Simulation summary

Q: What does PBEsol give for Ga₄Ru₃Mn (P4/mmm, tetragonal) (remark: without LO-TO splitting)?
A: The highest zone-center phonon is 244 cm⁻¹.

Q: What does PBEsol give for PbBrCl (Cmmm, orthorhombic) (remark: without LO-TO splitting)?
A: The highest zone-center phonon is 218 cm⁻¹.

Task: estimate the MACE-MPA-0 (machine-learned potential) result for PdCo₆Fe (Pmm2, orthorhombic) (remark: without LO-TO splitting).
Answer: highest zone-center phonon 260 cm⁻¹

Q: What does HSE06 give for MnCdAl2 (I4/mmm) (remark: not the ground state; doubtful; without LO-TO splitting)?
A: The highest zone-center phonon is 233 cm⁻¹.

Q: What does PET-OMAD-S (machine-learned potential) give for BaSb₇O₉ (P4/mmm, tetragonal) (remark: without LO-TO splitting)?
A: The highest zone-center phonon is 654 cm⁻¹.

Task: estimate the Stillinger-Weber (force field) result for Hg₆S₄SeTe (Cm, monoclinic) (remark: without LO-TO splitting).
Answer: highest zone-center phonon 341 cm⁻¹

Task: estimate the PBEsol result for InCoMn (I4mm, tetragonal) (remark: without LO-TO splitting).
Answer: highest zone-center phonon 248 cm⁻¹

Q: What does rev-vdW-DF2 give for CoAsO₄ (P2/m, monoclinic) (remark: without LO-TO splitting)?
A: The highest zone-center phonon is 650 cm⁻¹.